Computed values

According to DD-RSH-CAM, an interstitial titanium atom in Al2SbAs (No. 115) (ordered alloy) has a shortest Ti–Al bond length, q = +2 of 2.78 Å and a shortest Ti–Al bond length, q = +1 of 2.74 Å.